bare W(110), F atom (bonded to H, and to W of the surface) of intact adsorbed HF, coverage 0.88 per nm² | r2SCAN+rVV10 (remark: at best metastable, as a reacted form is lower) | bond length F-H 0.96 Å | bond length F-W (to the surface) 2.38 Å | height above the adsorbate-free surface's top heavy atom 2.4 Å